First-principles data

| compound | symmetry | case | functional | remark | electron affinity [eV] | observed |
|---|---|---|---|---|---|---|
| AgTeTl | Pnma | (010) facet, thickness t = 4.9 Å | HSE06@PBE | - | 3.06 | - |
| gallia (Ga2O3) | - | (0001) film, roughly 9 Å in thickness, outermost Ga sites occupied by Sc | PBEsol | - | 1.31 | - |
| ordered GaTe0.5Se0.5 | - | sheet | PBE | doubtful | 3.96 | - |
| HfS5SeZr | Pm | sheet, 2-layer stack | LDA | - | 5.21 | - |
| Mg5ZnO6 | P31m | (10-10) surface, 14.9 Å film | PBE | - | 2.81 | - |
| GePtZr | F-43m | (110) facet, thickness t = 4.3 Å | PBEsol | - | 3.98 | - |
| ordered Sn0.5Ge0.5O2 | Cmmm | (010) facet, thickness t = 13.1 Å | HSE06@PBE | - | 6.28 | - |
| GaAlP2 | P-4m2 | (100) surface, 13.6 Å film | PBEsol | - | 4.57 | - |
| Sn2SSe | Pmn21 | (100) surface, 4.1 Å film | HSE06 | - | 3.88 | - |
| hexagonal lanthanum(III) oxide | - | (0001) facet, thickness t = 12.1 Å | vdW-DF2 | - | 1.94 | La2O3 (P-3m1): electron affinity 1.9 eV |
| MgSn2O3 | P21/m | (010) surface, 4.0 Å film | PBEsol | - | 2.45 | - |
| trigonal LN | - | (11-20) facet, thickness t = 7.8 Å | vdW-DF2 | - | 4.54 | LiNbO3 (R3c): electron affinity 1.5 eV |